Calculations on NF<sub>3</sub> adsorbed on H-terminated Si(100)-(2×1) with one H per dimer atom (coverage 0.85 per nm², reacted: split into NF (on Si) and 2 × F (on Si), 2 F-N bonds opened) with r2SCAN+rVV10 (remark: not checked against measurements; other products may be lower) yield a reactive adsorption energy from the gas (negative if exothermic) of -7.10 eV.

Calculations on an O atom (bonded to 1 In and 3 Zn; 3.38 Å from the defect) at an O vacancy holding one H (charge +1; as H on metal; the missing O was bonded to 2 In and 1 Zn; nearest metals In at 2.1 Å, In at 2.1 Å, Zn at 2.7 Å, Zn at 3.6 Å and Zn at 3.6 Å) in low-density a-InGaZnO<sub>4</sub> model with ρ = 5.53 g·cm⁻³ with r²SCAN (remark: not checked against measurements; a learned potential made the glass; without the cell's charged background, about 0.2 eV higher per unit of positive charge; with the core hole its sign may differ) yield an initial-state O 1s binding-energy shift (relative to its element's mean in the defect-free film) of 0.37 eV and an initial-state O 1s binding-energy shift (relative to the same atom without the defect) of 0.25 eV.

With r2SCAN+rVV10, we obtain for polar Pca2₁ orthorhombic ZrO<sub>2</sub> (stress-free, single domain, axis 1 the long one and 3 along the polarization as counted from fluorite) (remark: not checked against measurements) an elastic constant C11 of 379 GPa, an elastic constant C22 of 389 GPa, an elastic constant C33 of 375 GPa, an elastic constant C23 of 126 GPa, an elastic constant C13 of 111 GPa and an elastic constant C12 of 148 GPa.

Calculations on ruthenium in an interstitial position in baddeleyite-type HfO<sub>2</sub> with r²SCAN yield a distance from the Ru atom to its nearest neighbour, O (charge +5) of 1.86 Å, a distance from the Ru atom to its nearest neighbour, O (charge +4) of 1.91 Å, a distance from the Ru atom to its nearest neighbour, O (charge +3) of 1.99 Å, a distance from the Ru atom to its nearest neighbour, O (charge +2) of 2.04 Å, a distance from the Ru atom to its nearest neighbour, O (charge +1) of 2.07 Å and a distance from the Ru atom to its nearest neighbour, O (charge 0) of 2.08 Å.

With HSE06, we obtain for a niobium substitutional on titanium in tetragonal perovskite BaTiO<sub>3</sub> (Δμ<sub>i</sub> = 0 for all elements, relative to the elemental phases) (remark: the perfect host is probably unstable at 0 K; a hybrid suits this metal reservoir poorly; not checked against measurements) a formation energy with Fermi level in mid gap of -0.13 eV, a most stable charge with Fermi level in mid gap of 1 e and a formation energy with Fermi level at valence band top (charge +1) of -1.81 eV.

Calculations on the surface reaction CH<sub>3</sub>C(O)<sub>2</sub>CHC(CH<sub>3</sub>)O(ads) → acac(ads) + O(ads) on Co(0001) (acac: acetylacetonate) with harmonic transition-state theory on r2SCAN+rVV10//rev-vdW-DF2 (remark: the same calculation in rev-vdW-DF2 missed its lab check on barriers) yield a log10 of the forward rate constant in s⁻¹ (200 °C) of 11.1, a log10 of the forward rate constant in s⁻¹ (300 °C) of 11.5, a log10 of the forward rate constant in s⁻¹ (400 °C) of 11.7 and a log10 of the backward rate constant in s⁻¹ (300 °C, per site at unit coverages) of 8.2.

Calculations on the reaction Ru(tmm)(CO)3(g) + 4 NH3(g) → Ru(s) + 4 HCN(g) + 3 CO(g) + 7 H2(g) (tmm: trimethylenemethane) with RPBE//rev-vdW-DF2 (remark: this method missed its lab check, putting depositions too far uphill) yield an electronic reaction energy of 10.16 eV, a reaction free energy with each gas at 1 bar (200 °C) of 2.57 eV, a reaction free energy with each gas at 1 bar (300 °C) of 1.35 eV and a reaction free energy with each gas at 1 bar (400 °C) of 0.12 eV.

Calculations on a C atom (in C7H6O; bonded to H, O and C, and to O of the surface) of reacted benzaldehyde (inserted into a surface Si-O bond) on dried amorphous SiO2, with strained, exposed Si and 1.4 free OH per nm² (coverage 0.69 per nm²) with HSE06 ΔSCF on r2SCAN+rVV10 geometries (remark: its lab check passed, but had no case like this; one small patch, and a learned potential made the glass; the surface is metastable, as it has a lower form; other products may be lower) yield a core-level C 1s binding energy (from the vacuum level of the adsorbate-free surface, calibrated to one measured line) of 293.94 eV.

With scalar-relativistic PBE0, we obtain for the zinc–palladium neutral-atom pair in isolation (lowest electronic state found, relative to the separated-atom limit) (remark: not checked against measurements) an interaction energy (0.7 Å apart) of 615.5 eV, an interaction energy (0.8 Å apart) of 369.7 eV, an interaction energy (0.9 Å apart) of 231.0 eV, an interaction energy (1 Å apart) of 146.5 eV, an interaction energy (1.1 Å apart) of 93.45 eV and an interaction energy (1.2 Å apart) of 59.39 eV.

Calculations on an N vacancy (charge -1; 3.0 Å into the amorphous Si4O5N2 from the interface; nearest its centre are O at 0.2 Å, Si at 1.7 Å and Si at 1.8 Å) in a stack of Si<sub>4</sub>O<sub>5</sub>N<sub>2</sub>/Si(001) stack with PBEsol on HSE06 geometries (remark: atoms' shifts narrowly missed their lab check; one small model of the interface; atoms move off their sites) yield an initial-state O 1s binding-energy shift caused by the defect (one atom 0.2 Å from the defect's centre) of -0.18 eV, an initial-state Si 2p binding-energy shift caused by the defect (one atom 1.7 Å from the defect's centre) of -0.36 eV, an initial-state Si 2p binding-energy shift caused by the defect (one atom 1.8 Å from the defect's centre) of -0.17 eV, an initial-state O 1s binding-energy shift caused by the defect (one atom 2.6 Å from the defect's centre, the lower in value of 2 sorts there) of -0.28 eV, an initial-state O 1s binding-energy shift caused by the defect (one atom 2.6 Å from the defect's centre, the higher in value of 2 sorts there) of -0.19 eV and an initial-state N 1s binding-energy shift caused by the defect (one atom 2.6 Å from the defect's centre) of -0.07 eV.

Calculations on Ta<sub>5</sub>N<sub>6</sub> (#193) (r²SCAN geometry) with HSE06 yield a product ρλ of resistivity and mean free path (constant mean free path, along a) of 21.7 ×10⁻¹⁶ Ω m², a product ρλ of resistivity and mean free path (constant mean free path, along c) of 13.7 ×10⁻¹⁶ Ω m² and a product ρλ of resistivity and mean free path (constant mean free path, from the conductivity's mean over directions) of 18.2 ×10⁻¹⁶ Ω m².

Calculations on aniline adsorbed on Si<sub>0.5</sub>Ge<sub>0.5</sub>(100)-(2×1) with the dangling bond of each dimer atom saturated by one H (lateral cell area: 1.22 nm²) with transition-state theory on HSE06-D3(BJ)//r2SCAN+rVV10 (remark: not checked against measurements; one random arrangement of the alloy) yield a log10 of the rate constant of molecular desorption in s⁻¹ (150 °C) of 11.3, a log10 of the rate constant of molecular desorption in s⁻¹ (250 °C) of 12.3 and a log10 of the rate constant of molecular desorption in s⁻¹ (350 °C) of 12.9.